First-principles data

- CGe2Si11 (Imm2, No. 44): DFT-r2SCAN formation energy 0.1 eV per atom
- AgGdOS (P4/nmm, No. 129): DFT-r2SCAN net magnetic moment 1.8 μB per atom